Simulation summary

PET-OMat-S (machine-learned potential) predicts that Cu3Al4 (R3m) has a shear modulus (Hill average) of 35.47 GPa, a Young's modulus (Hill average) of 95.74 GPa, an elastic constant C11 of 146.6 GPa, an elastic constant C12 of 81.84 GPa, an elastic constant C13 of 82.66 GPa and an elastic constant C33 of 169.4 GPa.
PET-MAD-S 1.6 (machine-learned potential) gives Ti3Ag3S8 (R-3m) a shear modulus (Hill average) of 12.65 GPa, a Young's modulus (Hill average) of 35.95 GPa, an elastic constant C11 of 109.2 GPa, an elastic constant C12 of 55.26 GPa, an elastic constant C13 of 61.24 GPa and an elastic constant C33 of 105.3 GPa.